Crystal, System, Method, Remark, d(Ru–H) [Å], Smallest bonded Ru–Ru distance [Å], Upper end of the Ru–Ru bond-length range [Å]
Ru(0001) surface with a monolayer of hydrogen adsorbed at fcc hollow sites, "surface Ru atom (bonded to H and 12 Ru; 2.1 Å below the adsorbate-free surface's top heavy atom; one of 3 alike) beside intact adsorbed SiH2(NHtBu)2, coverage 0.63 per nm²", r2SCAN+rVV10, "at best metastable, as a reacted form is lower", 2.04, 2.63, 2.84